Simulation summary

* Sr4Pt (Cmce), element: Pt: r2SCAN, initial state alone site-averaged Pt 4f7/2 BE (initial-state approximation) 70.62 eV, range of initial-state Pt 4f7/2 binding energies across sites 0.00 eV